First-principles data

| compound | symmetry | system | functional | remark | result |
|---|---|---|---|---|---|
| Fr3Cs3H2F4 | C2/m, No. 12 | - | PBEsol | - | average electron effective mass 0.42 mₑ |
| Ca4NPTe | Cmcm, No. 63 | - | PET-OMat-S (machine-learned potential) | - | lowest ω_opt(Γ) (< 0 if imaginary) -46.17 cm-1 |
| AgGaGeSe4 | I-4, No. 82 | +1.2% uniaxial strain along [100] | PBEsol | doubtful | static k value 12 |
| TiPt2Ni | I4/mmm | - | rev-vdW-DF2 | - | average volume per atom 14 Å^3/atom |
| BaMg2AgGe | I4mm, No. 107 | - | HSE06 | doubtful: it includes the strain energy of another functional's geometry | E_f -0.4 eV/atom |
| La2MnCoSi6 | Amm2, No. 38 | - | PBEsol | doubtful: it relaxed to a cell whose proportions differ from the given one's by over 8% | polycrystalline longitudinal sound velocity 6.250 km/s; polycrystalline shear wave velocity 3.609 km/s; elastic-constant Debye temperature TD 467.0 K |
| KRbMg2As2 | P4mm, No. 99 | - | rMGGAC | - | hole effective mass mh* harmonically averaged over directions 0.743 mₑ |
| Mg2SiS4 | I-42m | - | r2SCAN+SOC | - | calculated min. direct gap 4.404 eV |
| Sc2Cu2GeSn | P3m1, No. 156 | - | r2SCAN | doubtful | isotropically averaged Drude plasma energy 1.884 eV; ωp ∥ c 1.213 eV; ρ × λ parallel to the c axis 122.2 10⁻¹⁶ Ω m² |
| Sc2HfAlC | P4/mmm, No. 123 | - | HISS+SOC | - | calculated band gap 0.0 eV |
| FrScSe2 | R-3m | - | PBEsol | - | average electron effective mass 0.48 mₑ |
| Ca2Ir3As | R-3m, No. 166 | - | PBEsol | without LO-TO splitting | maximum zone-center phonon frequency (no LO-TO splitting) 257 cm-1 |
| Mg2Zn3STe4 | R3m, No. 160 | +1.5% biaxial strain in the (11-20) plane, other dimensions held | CAM-B3LYP | - | calculated min. direct gap 4.417 eV |
| InGa3Te3Se | P3m1, No. 156 | +0.75% biaxial strain in the (0001) plane | HLE17 | - | calculated min. direct gap 0.770 eV |
| MgNbNi2 | P4/mmm, No. 123 | - | LDA | - | E_f -0.2 eV/atom |
| V2GaC | P63/mmc | - | MS-PBEl | - | average volume per atom 12 Å^3/atom |